At the DFT-LDA level, cubic spinel CuCr2O4 (remark: doubtful: it includes the strain energy of another functional's geometry) shows a ΔEf of -1.87 eV/atom. Measurements on CuCr2O4 (I41/amd) find a formation enthalpy of -1293 kJ/mol (298 K).

According to GGA-PBE, HfWTi2Si4 in Pm (remark: doubtful: it includes the strain energy of another functional's geometry) has a ΔEf of -0.56 eV/atom.

At the GGA-PBE level, Ni3Cu3In2 in R-3m shows a ΔEf of 0.01 eV/atom.

According to rev-vdW-DF2, Ge2Ga2Se5 in P-3m1 has a ΔEf of -0.35 eV/atom.

At the DFT-LDA level, a two-dimensional (2D) nanosheet of ZrSnSe4 shows a ΔEf of -0.73 eV/atom.

At the DFT-LDA level, WVS2Se2 in P3m1 (remark: doubtful: it includes the strain energy of another functional's geometry) shows a ΔEf of -0.85 eV/atom.

At the GGA-PBEsol level, Pb7S4Se3 in R3m shows a ΔEf of -0.55 eV/atom.

According to PBE+D3(BJ), NaS2 in P-3m1 has a ΔEf of 0.07 eV/atom. Experiment gives NaS2 (I-42d) a formation enthalpy of -49.2 kcal/mol (298 K).

According to DFT-LDA, WHfSe4 in P3m1 (remark: doubtful: it includes the strain energy of another functional's geometry) has a ΔEf of -0.75 eV/atom.

According to PBE+D3(BJ), ScVS2Se2 in P3m1 has a ΔEf of -0.98 eV/atom.

According to r²SCAN, Ti4Al2CN in P-3m1 has a ΔEf of -1.06 eV/atom.

According to SevenNet-0 (machine-learned potential), SnSi7C8 in P3m1 has a ΔEf of -0.07 eV/atom.